Within GGA-PBE, ordered Mg0.5Zn0.5O (space group R-3m, No. 166) (ε_biax = +2% in the (0001) plane, all other strains zero) is found to have a harmonic mean of the directional hole effective masses of 1.214 m₀, a strain energy Es of 8.718 meV/atom and an average in-plane stress (σxx + σyy)/2 (tensile > 0) of 7.093 GPa.

NbS2Cl2 (space group C2/m, No. 12) (-1.6% uniaxial strain parallel to [100]) was studied in GLLB-SC, where its harmonic mean of the directional hole effective masses equals 2.251 m₀.

NiO (space group R-3m, No. 166) (+2% uniaxial strain parallel to [11-20]) was studied in GGA-PBEsol (remark: doubtful), where its harmonic mean of the directional hole effective masses equals 0.860 m₀. In experiments on unstrained NiO (rocksalt, Fm-3m), the hole mass is 6 m_e.

beta-quartz SiO2 (ε_biax = -3.6% in the (11-20) plane, all other strains zero) was studied in GGA-PBE (remark: doubtful), where its harmonic mean of the directional hole effective masses equals 2.305 m₀.

ordered Rb0.5Li1.5O (space group P-3m1, No. 164) was studied in DFT-LDA, where its harmonic mean of the directional hole effective masses equals 5.854 m₀.

AlNaCs2Cl6 (space group Fm-3m, No. 225) ((001)-plane biaxial strain: -3%) was studied in GGA-PBEsol (remark: doubtful), where its harmonic mean of the directional hole effective masses equals 1.424 m₀.

Within DFT-LDA, a sheet of Al5InTe3Se3 is found to have a harmonic mean of the directional hole effective masses of 2.314 m₀.

SnZrBa2O6 (space group P4/mmm, No. 123) ((001)-plane biaxial strain: +1%) was studied in rSCAN, where its harmonic mean of the directional hole effective masses equals 1.237 m₀.

MgSiAs2O8 (space group Amm2) (-2% uniaxial strain along [010]) was studied in mBJ (remark: doubtful), where its harmonic mean of the directional hole effective masses equals 3.917 m₀.

Within GLLB-SC, HfZn4GeSi2N8 (space group P1, No. 1) (remark: doubtful) is found to have a harmonic mean of the directional hole effective masses of 2.077 m₀.

Within GGA-PBEsol, NbTaLi2O6 (space group R3, No. 146) (-1.2% uniaxial strain parallel to [11-20]) is found to have a harmonic mean of the directional hole effective masses of 1.971 m₀, a strain energy Es of 1.009 meV/atom and a uniaxial tensile stress (negative in compression) of -2.256 GPa.

Within LAK, Al4TeSeS2 (space group P3m1, No. 156) is found to have a harmonic mean of the directional hole effective masses of 0.309 m₀.